Calculated properties

HSE06+SOC predicts that hole transport in PbPdF4 in I4/mcm, No. 140 has a peak relaxation-time-normalized power factor at room temperature of 4.1 ×10¹⁰ W/(m K² s).
r2SCAN predicts that Ca2CoSn2 in C2/m, No. 12 has an average net Bader charge per Ca atom of 1.36 e, an average net Bader charge per Co atom of -0.41 e and an average net Bader charge per Sn atom of -1.16 e.